First-principles data

fcc iron (space group Fm-3m)
functional: DFT (PBE)
remark: not the ground state
density of states N(E) averaged over approximately E_F ± 0.2 eV: 1.569 states/eV per atom
average v_F: 3.672 10⁵ m/s
degree of spin polarisation around E_F: 16.33 %
maximum local spin moment: 1.075 Bohr magnetons
lab value: ordered moment = 0.7 μB (fcc, for Fe, metastable fcc phase)

Mg6AuSb (space group Amm2)
functional: DFT (PBEsol)
remark: doubtful
density of states N(E) averaged over approximately E_F ± 0.2 eV: 0.349 states/eV per atom

Si2CGe (space group R3m), +1.5% uniaxial strain along [11-20]
functional: DFT (PBE)
density of states N(E) averaged over approximately E_F ± 0.2 eV: 0.206 states/eV per atom
energy difference ΔE with respect to the unstrained lattice: 0.653 meV/atom
uniaxial stress (tension positive): 1.357 GPa

Co2PtPd (space group Pmmm)
functional: revPBE
density of states N(E) averaged over approximately E_F ± 0.2 eV: 1.150 states/eV per atom
average v_F: 3.066 10⁵ m/s
degree of spin polarisation around E_F: -71.03 %
maximum local spin moment: 1.888 Bohr magnetons

NbMo (space group Cmmm)
functional: rev-vdW-DF2
density of states N(E) averaged over approximately E_F ± 0.2 eV: 0.668 states/eV per atom

eta-AuSn4 (space group Ccce), (010) biaxial strain, ε = -0.75%
functional: SCAN
density of states N(E) averaged over approximately E_F ± 0.2 eV: 0.392 states/eV per atom
energy difference ΔE with respect to the unstrained lattice: 0.788 meV/atom
average in-plane normal stress (+ tensile, − compressive): -0.679 GPa

vanadium ditelluride (space group P-3m1)
functional: r2SCAN+rVV10
remark: doubtful
density of states N(E) averaged over approximately E_F ± 0.2 eV: 0.580 states/eV per atom
degree of spin polarisation around E_F: 72.62 %

Ga2PSb (space group P3m1)
functional: DFT (PBEsol)
density of states N(E) averaged over approximately E_F ± 0.2 eV: 0.056 states/eV per atom

Ge2C3 (space group R-3m)
functional: GFN1-xTB (tight binding)
density of states N(E) averaged over approximately E_F ± 0.2 eV: 0.199 states/eV per atom

erbium disilicide (space group P6/mmm), (0001) biaxial strain, ε = -1%
functional: r2SCAN meta-GGA
remark: doubtful
density of states N(E) averaged over approximately E_F ± 0.2 eV: 1.252 states/eV per atom
average v_F: 3.119 10⁵ m/s
degree of spin polarisation around E_F: -56.84 %

HfWO5 (space group Amm2)
functional: DFT (PBE)
remark: doubtful
density of states N(E) averaged over approximately E_F ± 0.2 eV: 0.090 states/eV per atom

Mn2AlC2 (space group Cmmm), at the lattice parameters of Mn2AlB2
functional: DFT (PBE)
density of states N(E) averaged over approximately E_F ± 0.2 eV: 0.435 states/eV per atom
maximum local spin moment: 1.438 Bohr magnetons

ScAg2Cd (space group Fm-3m)
functional: r2SCAN meta-GGA
density of states N(E) averaged over approximately E_F ± 0.2 eV: 0.604 states/eV per atom
average v_F: 5.438 10⁵ m/s

NbPtSSe3 (space group P3m1)
functional: r2SCAN+D3(BJ)
density of states N(E) averaged over approximately E_F ± 0.2 eV: 0.413 states/eV per atom

Ti2NbN3 (space group I4/mmm), (001) biaxial strain, ε = +2.4%
functional: DFT (PBE)
density of states N(E) averaged over approximately E_F ± 0.2 eV: 0.458 states/eV per atom

Cs2AuInI6 (space group P4/mmm)
functional: PBE+D3(BJ)
density of states N(E) averaged over approximately E_F ± 0.2 eV: 0.125 states/eV per atom